Calculated properties

formula & symmetry & theory & remark & highest-frequency Γ mode without LO–TO splitting [cm^-1] \\
\hline
orthorhombic Ta2AlLaO8 & No. 44 & MACE-MPA-0 (machine-learned potential) & without LO-TO splitting & 825 \\